crystal & space group & case & theory & remark & density of states within about 0.4 eV of the Fermi level [states/eV per atom] \\
\hline
SnRh$_4$Mg$_2$Ge & P4/mmm & neutral interstitial O (O$_\text{i}$), 32-atom host supercell & OFR2 & - & 0.342 \\
PdPtSb2 & P-3m1 & neutral Pd-on-Sb antisite, 36-atom cell & HSE & - & 0.393 \\
Co$_6$HfGe$_4$Si$_2$ & P312 & - & GGA-PBEsol & doubtful: the cells may differ in a second way, such as a distortion that only some of them made, so their differences needn't come from the stated change & 0.654 \\
Au$_2$Pt$_2$La & Immm & - & vdW-DF & - & 0.358 \\
Mo$_3$Sc$_{15}$N$_{16}$F$_2$ & C2 & intermediate pair configuration & HSE & - & 0.206 \\
Nb$_3$Ti$_{13}$ & Amm2 & - & HISS & - & 0.693 \\
θ-tantalum mononitride & P$\bar{6}$m2 & - & HSEsol & - & 0.025 \\
ZnPd$_{14}$Nb & P4/mmm & - & HSE & - & 0.626 \\